formula	symmetry	case	theory	remark	ω_max(Γ) [1/cm]
Zr5Ru4In	No. 123	-	PET-OMat-S (machine-learned potential)	without LO-TO splitting	259
Ru3Ag2Mn7	No. 156	-	SevenNet-0 (machine-learned potential)	without LO-TO splitting	423
Cu3GaTe4	No. 121	-	GGA-PBEsol	without LO-TO splitting	199
C26H18Se2	P-1	at 1 GPa	HSE06+D3(BJ)	without LO-TO splitting	3253
MgCd8	No. 139	-	PET-OMAD-S (machine-learned potential)	without LO-TO splitting	192
RuCo2NiAl4	No. 123	-	GGA-PBEsol	without LO-TO splitting	415
MnNi5Ga6	Immm	-	PET-OMat-S (machine-learned potential)	not the ground state; without LO-TO splitting	256
C6H4BClF3AsO2	No. 15	-	rVV10	without LO-TO splitting	3549
Nb2Ti3Si4	No. 14	-	PET-OMAD-S (machine-learned potential)	without LO-TO splitting	485
La2Ni4CuSi3	P-4m2	-	SevenNet-0 (machine-learned potential)	without LO-TO splitting	296
Sc2FeAl4Ga2	I4/mmm	-	GGA-PBEsol	without LO-TO splitting	381
BaFe3O4	No. 65	-	PET-OMat-S (machine-learned potential)	doubtful: it relaxed to a cell whose proportions differ from the given one's by over 8%; without LO-TO splitting	575
ScVTa2O8	No. 3	-	SevenNet-l3i5 (machine-learned potential)	without LO-TO splitting	771
ZrTi2VC4	C2/m	-	PET-MAD-S 1.6 (machine-learned potential)	without LO-TO splitting	731
SnGe9	I-4m2	-	MACE-MPA-0 (machine-learned potential)	without LO-TO splitting	265
ZrTlAl2	No. 123	-	MACE-MPA-0 (machine-learned potential)	without LO-TO splitting	268
LiZnIn2	R-3m	-	PET-MAD-S 1.6 (machine-learned potential)	without LO-TO splitting	339
NaHTe	No. 11	-	r²SCAN	without LO-TO splitting	2053
Ni4CoAl5	No. 123	-	PET-OMat-S (machine-learned potential)	without LO-TO splitting	358
Sc2MnAuC	No. 123	-	GGA-PBEsol	not the ground state; without LO-TO splitting	787
Al4PAs3	No. 38	-	WC	without LO-TO splitting	400
La2Sc3LuO9	No. 156	-	SevenNet-0 (machine-learned potential)	without LO-TO splitting	677
PdCuSn4	P4/mmm	-	PET-OMAD-S (machine-learned potential)	without LO-TO splitting	161
Al8P4As3Sb	No. 156	-	MACE-MPA-0 (machine-learned potential)	without LO-TO splitting	440